Simulation summary

1. ordered SnS0.5Se0.5 in R-3m: DFT (LDA) E_form -0.43 eV/atom
2. Pb2HfRuO6 in I4/m, -2.4% biaxial strain in the (110) plane: DFT-PBEsol mean atomic volume 12.4 Å^3/atom
3. Si2N2O in Cmc21, +2% uniaxial strain along [100]: PET-MAD-S 1.6 (machine-learned potential) strain energy 4.169 meV atom⁻¹, uniaxial stress σ (positive in tension) 5.669 GPa
4. AgAuSe in Cmcm, same cell size and shape as AgAuS: r2SCAN0 (remark: doubtful: the k-mesh, or the interpolation on it, may be too coarse) calculated bandgap 1.27 eV
5. CdAl2Bi2 in Cmmm: DFT (r2SCAN) calculated bandgap 0.00 eV
6. TiMoRu6 in P-6m2: MACE-MPA-0 (machine-learned potential) mean atomic volume 14.4 Å^3/atom
7. Hf2ZrN2 in R-3m: PET-OMAD-S (machine-learned potential) arithmetic mean of the Voigt and Reuss shear moduli 106.2 GPa, modulus of elasticity (Hill average) 269.3 GPa, c11 350.1 GPa, c12 96.86 GPa, c13 127.2 GPa, c33 339.3 GPa
8. YbGeP2 in P3m1: DFT-PBEsol (remark: doubtful: the cell's symmetry or starting geometry may have kept it from a lower structure) density of states within about 0.2 eV of the Fermi energy 0.389 states/eV per atom, Fermi velocity averaged over the Fermi surface 2.989 10⁵ m/s